DFT results

## a-HfO2 with OH coverage of 6.7 nm⁻², O atom (in C4H10O3P; bonded to H and P; donating an H bond to O) of reacted BuPO3H2 (split into C4H10O3P (on Hf) and H (on O)), coverage 0.42 × 10¹⁴ cm⁻²
PBEsol ΔSCF on r²SCAN+rVV10 geometries results
remark: its lab check passed, but had no case like this; one small patch, and a learned potential made the glass; other products may be lower
core-level O 1s binding energy (from the vacuum level of the adsorbate-free surface, calibrated to one measured line): 536.95 eV
core-level O 1s binding-energy shift (relative to the substrate's own line): 2.43 eV

## hydroxyl-terminated α-Al2O3(0001) at a bridging OH coverage of 15.3 nm⁻², O atom (in C4H10AlO4; bonded to C and O; accepting an H bond from O) of the adsorbed product of the step O-AlMe(OiPr)* + O3 → O-Al(OiPr)(OOOMe)* (earlier: AlMe2(OiPr) monomer binds at O-H and loses Me as CH4), coverage 0.73 × 10¹⁴ cm⁻²
r²SCAN ΔSCF on r²SCAN+rVV10 geometries results
remark: its lab check passed, but had no case like this; the product may have lower forms; less sure, as electrons probably drifted into a level that the hole pulls down
core-level O 1s binding energy (from the vacuum level of the adsorbate-free surface, calibrated to one measured line): 537.63 eV
core-level O 1s binding-energy shift (relative to the substrate's own line): 3.39 eV
final-state (screening) part of the O 1s shift (relative to the substrate's own line): 0.02 eV

## ZrO2(-111) (monoclinic, hydroxylated, bridging OH at 4.5 nm⁻²), surface O atom (bonded to Zr, and to Zr of the adsorbate; accepting an H bond from O; 0.4 Å above the adsorbate-free surface's top heavy atom) beside the adsorbed product of the step O-Zr(C5H5)(NMe2)2* → O-ZrH(C5H5)(NMe2)* + MeN=CH2 (earlier: ZrCp(NMe2)3 binds at O-H and loses NMe2 as HNMe2), coverage 0.75 × 10¹⁴ cm⁻²
PBEsol ΔSCF on r²SCAN+rVV10 geometries results
remark: its lab check passed, but had no case like this; the product may have lower forms
core-level O 1s binding energy (from the vacuum level of the adsorbate-free surface, calibrated to one measured line): 534.44 eV
core-level O 1s binding-energy shift (relative to the substrate's own line): -0.39 eV

## a-InGaZnO4 with OH coverage of 6.9 nm⁻², surface O atom (bonded to Ga, and to Si of the adsorbate; 0.4 Å above the adsorbate-free surface's top heavy atom) beside the adsorbed product of the step O-SiHCl2* + H2O → O-SiHCl(OH)* + HCl (earlier: SiHCl3 binds at O-H and loses Cl as HCl), coverage 0.86 × 10¹⁴ cm⁻²
r²SCAN ΔSCF on r²SCAN+rVV10 geometries results
remark: its lab check passed, but had no case like this; one small patch, and a learned potential made the glass; the surface is metastable, as it has a lower form; the product may have lower forms
core-level O 1s binding energy (from the vacuum level of the adsorbate-free surface, calibrated to one measured line): 536.11 eV
core-level O 1s binding-energy shift (relative to the substrate's own line): 1.56 eV
initial-state part of the O 1s shift (relative to the substrate's own line): 0.30 eV
final-state (screening) part of the O 1s shift (relative to the substrate's own line): 1.26 eV

## amorphous SiO2 bearing 2.1 trimethylsiloxy (OSiMe3) groups and 2.1 OH per nm², surface O atom (bonded to H and Si, and to Hf of the adsorbate; donating an H bond to O; 2.7 Å below the adsorbate-free surface's top heavy atom; one of 2 alike) beside intact adsorbed HfI4, coverage 0.69 × 10¹⁴ cm⁻²
HSE06 ΔSCF on r²SCAN+rVV10 geometries results
remark: its lab check passed, but had no case like this; one small patch, and a learned potential made the glass; the surface is metastable, as it has a lower form
core-level O 1s binding energy (from the vacuum level of the adsorbate-free surface, calibrated to one measured line): 538.04 eV
core-level O 1s binding-energy shift (relative to the substrate's own line): 0.50 eV

## ZnO(10-10) (wurtzite), fluorinated, 11.9 F per square nanometre, surface O atom (bonded to H and 3 Zn; donating an H bond to O; 1.8 Å below the adsorbate-free surface's top heavy atom) beside reacted acetylacetone (enol) (split into C5H7O2 (on Zn) and H (on O)), coverage 0.75 × 10¹⁴ cm⁻²
PBEsol ΔSCF on r²SCAN+rVV10 geometries results
remark: its lab check passed, but had no case like this; the surface is metastable, as it has a lower form; other products may be lower
core-level O 1s binding energy (from the vacuum level of the adsorbate-free surface, calibrated to one measured line): 538.39 eV
core-level O 1s binding-energy shift (relative to the substrate's own line): 1.20 eV

## bare GaAs(110), O atom (bonded to C and Al, and to Ga of the surface) of intact adsorbed AlMe2(OiPr), coverage 0.74 per nm²
PBEsol ΔSCF on r²SCAN+rVV10 geometries results
remark: its lab check passed, but had no case like this
core-level O 1s binding energy (from the vacuum level of the adsorbate-free surface, calibrated to one measured line): 536.66 eV

## clean (111) surface of copper, O atom (bonded to H and Si, and to Cu of the surface) of intact adsorbed SiMe3(OH), coverage 1.14 × 10¹⁴ cm⁻²
PBEsol ΔSCF on r²SCAN+rVV10 geometries results
remark: its lab check passed, but had no case like this
core-level O 1s binding energy (from the Fermi level, calibrated to one measured line): 532.32 eV

## clean (0001) surface of cobalt, O atom (bonded to C, and to 3 Co of the surface) of intact adsorbed CF3COOH, coverage 1.19 × 10¹⁴ cm⁻²
PBEsol ΔSCF on r²SCAN+rVV10 geometries results
remark: its lab check passed, but had no case like this
core-level O 1s binding energy (from the Fermi level, calibrated to one measured line): 531.32 eV

## hydroxylated anatase TiO2(001) surface (4.7 terminal OH/nm²), surface O atom (bonded to Ti; accepting an H bond from N, accepting 2 H bonds from O; 0.2 Å below the adsorbate-free surface's top heavy atom) beside reacted trimethyl(pyrrolidino)silane (turned into C7H18NSi (with H from the slab, with no bond to the surface)), coverage 0.78 × 10¹⁴ cm⁻²
r²SCAN ΔSCF on r²SCAN+rVV10 geometries results
remark: its lab check passed, but had no case like this; the real surface's full reconstruction is left out; other products may be lower
core-level O 1s binding energy (from the vacuum level of the adsorbate-free surface, calibrated to one measured line): 535.32 eV
core-level O 1s binding-energy shift (relative to the substrate's own line): -0.33 eV
initial-state part of the O 1s shift (relative to the substrate's own line): -0.61 eV
final-state (screening) part of the O 1s shift (relative to the substrate's own line): 0.28 eV

## hydroxylated bixbyite Y2O3(111), with 3.1 bridging OH per nm², surface O atom (bonded to H and 3 Y; 0.6 Å below the adsorbate-free surface's top heavy atom) beside reacted EtSH (split into C2H5S (on Y) and H (on O)), coverage 0.52 per nm²
HSE06 ΔSCF on r²SCAN+rVV10 geometries results
remark: its lab check passed, but had no case like this; other products may be lower
core-level O 1s binding energy (from the vacuum level of the adsorbate-free surface, calibrated to one measured line): 535.70 eV
core-level O 1s binding-energy shift (relative to the substrate's own line): 2.89 eV

## NH2- and NH-covered beta-phase Si3N4(0001) (6.0 and 6.0 per nm², respectively), O atom (in C4FeO4; bonded to C; one of 4 alike) of the adsorbed product of the step Fe(CO)5 → Fe(CO)4* + CO, coverage 0.67 × 10¹⁴ cm⁻²
PBEsol ΔSCF on r²SCAN+rVV10 geometries results
remark: its lab check passed, but had no case like this; the product may have lower forms; less sure, as electrons probably drifted into a level that the hole pulls down
core-level O 1s binding energy (from the vacuum level of the adsorbate-free surface, calibrated to one measured line): 537.06 eV

## a-Ta2O5 with OH coverage of 4.7 nm⁻², surface O atom (bonded to 2 Ta, and to Si of the adsorbate; 1.8 Å below the adsorbate-free surface's top heavy atom) beside reacted SiMe3Cl (split into C3H9Si (on O) and Cl (with no bond to the surface)), coverage 0.79 × 10¹⁴ cm⁻²
r²SCAN ΔSCF on r²SCAN+rVV10 geometries results
remark: its lab check passed, but had no case like this; one small patch, and a learned potential made the glass; the surface is metastable, as it has a lower form; other products may be lower
core-level O 1s binding energy (from the vacuum level of the adsorbate-free surface, calibrated to one measured line): 535.70 eV
core-level O 1s binding-energy shift (relative to the substrate's own line): 0.47 eV
initial-state part of the O 1s shift (relative to the substrate's own line): -0.04 eV
final-state (screening) part of the O 1s shift (relative to the substrate's own line): 0.51 eV